Computed values

With the Boltzmann equation for a metal (r2SCAN, scaled by Ziman's formula, with PBEsol's spin-orbit correction), we obtain for half-Heusler SnAuMg a phonon contribution to the resistivity at 77 K from Ziman's formula with the r2SCAN functional and any spin-orbit coupling (SOC) correction of 1.53 micro-ohm cm. With the Boltzmann equation for a metal (r2SCAN, scaled by Ziman's formula, with PBEsol's spin-orbit correction), we obtain for Ni5Zn2Sn in I4/mmm a phonon contribution to the resistivity at 77 K from Ziman's formula with the r2SCAN functional and any spin-orbit coupling (SOC) correction of 1.52 micro-ohm cm. Calculations on rock-salt PaC with the Boltzmann equation for a metal (r2SCAN, scaled by Ziman's formula, with PBEsol's spin-orbit correction) yield a phonon contribution to the resistivity at 77 K from Ziman's formula with the r2SCAN functional and any spin-orbit coupling (SOC) correction of 1.87 micro-ohm cm. Calculations on AuPt<sub>2</sub> in P-3m1 with the Boltzmann equation for a metal (r2SCAN, scaled by Ziman's formula, with PBEsol's spin-orbit correction) yield a phonon contribution to the resistivity at 77 K from Ziman's formula with the r2SCAN functional and any spin-orbit coupling (SOC) correction of 2.50 micro-ohm cm. Calculations on PdHf<sub>2</sub> in I4/mmm with the Boltzmann equation for a metal (r2SCAN, scaled by Ziman's formula, with PBEsol's spin-orbit correction) yield a phonon contribution to the resistivity at 77 K from Ziman's formula with the r2SCAN functional and any spin-orbit coupling (SOC) correction of 3.59 micro-ohm cm. Calculations on WTa in Cmmm with the Boltzmann equation for a metal (r2SCAN, scaled by Ziman's formula, with PBEsol's spin-orbit correction) yield a phonon contribution to the resistivity at 77 K from Ziman's formula with the r2SCAN functional and any spin-orbit coupling (SOC) correction of 1.24 micro-ohm cm. With the Boltzmann equation for a metal (r2SCAN, scaled by Ziman's formula, with PBEsol's spin-orbit correction), we obtain for Pd3Te2 in Cmcm a phonon contribution to the resistivity at 77 K from Ziman's formula with the r2SCAN functional and any spin-orbit coupling (SOC) correction of 9.69 micro-ohm cm. Calculations on Ge2Te3 in P-3m1 with the Boltzmann equation for a metal (r2SCAN, scaled by Ziman's formula, with PBEsol's spin-orbit correction) yield a phonon contribution to the resistivity at 77 K from Ziman's formula with the r2SCAN functional and any spin-orbit coupling (SOC) correction of 11.04 micro-ohm cm. Calculations on Hf<sub>2</sub>N in Pnnm with the Boltzmann equation for a metal (r2SCAN, scaled by Ziman's formula, with PBEsol's spin-orbit correction) yield a phonon contribution to the resistivity at 77 K from Ziman's formula with the r2SCAN functional and any spin-orbit coupling (SOC) correction of 3.90 micro-ohm cm. With the Boltzmann equation for a metal (r2SCAN, scaled by Ziman's formula, with PBEsol's spin-orbit correction), we obtain for In<sub>2</sub>AuY in Cmcm (spin-orbit: if heavy) a phonon contribution to the resistivity at 77 K from Ziman's formula with the r2SCAN functional and any spin-orbit coupling (SOC) correction of 8.52 micro-ohm cm. With the Boltzmann equation for a metal (r2SCAN, scaled by Ziman's formula, with PBEsol's spin-orbit correction), we obtain for Pt3Cd2In2 in R-3m a phonon contribution to the resistivity at 77 K from Ziman's formula with the r2SCAN functional and any spin-orbit coupling (SOC) correction of 2.02 micro-ohm cm. With the Boltzmann equation for a metal (r2SCAN, scaled by Ziman's formula, with PBEsol's spin-orbit correction), we obtain for IrScSi in Pnma a phonon contribution to the resistivity at 77 K from Ziman's formula with the r2SCAN functional and any spin-orbit coupling (SOC) correction of 11.11 micro-ohm cm.